trigonal Sc2ZrN3 (P-3m1, #164), substitutional titanium on the zirconium site, 1/4 substitution by r²SCAN → lattice parameter a 3.178 Å, lattice parameter c 7.800 Å, average of the 6 shortest interatomic distances from the doping site 2.208 Å, per-atom volume change ΔV/V_0 -1.902 %
monoclinic Hf2NbVN4 (Cm, #8) by PBEsol → density of states within about 0.4 eV of the Fermi energy 0.297 states/eV per atom